Calculated properties

compound; space group; case; theory; remark; result; experiment
FeCoB2; I-4m2; (100) surface, 7.3 Å film; r²SCAN; doubtful: it includes the strain energy of another functional's geometry; γ_surf 3.31 J m-2; -
HfSrTe6; Amm2; 2D sheet, layer count 1; PBE+D3(BJ); doubtful; cleavage energy E_cl 0.55 J m-2; -
PtNiGeSi; Pmn21; -; MACE-MPA-0 (machine-learned potential); -; formation energy per atom -0.48 eV per atom; -
Ni2P; P-62m; -; PW91; -; calculated band gap 0.00 eV; band gap = 0 eV (metallic, no gap)